{"compound": "orthorhombic FeNbSi", "space_group": "Pnma", "method": "DFT (r2SCAN)", "volume [Å³ per atom]": 13.9}